Simulation summary

Au4Ge4Bi3Sb (#156)
functional: BEEF-vdW
density of states within about 0.4 eV of the Fermi energy: 0.535 states/eV per atom

ScTlGeF6 (#149)
functional: PET-MAD-S 1.6 (machine-learned potential)
remark: without LO-TO splitting
highest-frequency Γ mode without LO–TO splitting: 475 cm^-1